First-principles data

1. gaseous isopropoxodimethylgallium (GaMe2(OiPr)), Ga atom (bonded to O and 2 C), isolated molecule: r²SCAN+rVV10 d_Ga-O 1.79 Å, smallest bond length d(Ga–C) 1.94 Å, max. Ga-C bond distance 1.95 Å